Calculated properties

| crystal | method | remark | log10 of the upper-bound bimolecular rate constant in cm³/(molecule·s) at 100 °C (high-pressure limit) | log10 of the upper-bound bimolecular rate constant in cm³/(molecule·s) at 200 °C (high-pressure limit) | log10 of the upper-bound bimolecular rate constant in cm³/(molecule·s) at 300 °C (high-pressure limit) | log10 of the upper-bound bimolecular rate constant in cm³/(molecule·s) at 400 °C (high-pressure limit) |
|---|---|---|---|---|---|---|
| RuH$_2$(PF$_3$)$_4$ + OH → RuH(PF$_3$)$_4$ + H$_2$O (abstraction, gas phase) | collision theory for hard spheres 5 Å across | not checked against measurements; no saddle was found, and the real rate may be far lower | -9.3 | -9.2 | -9.2 | -9.1 |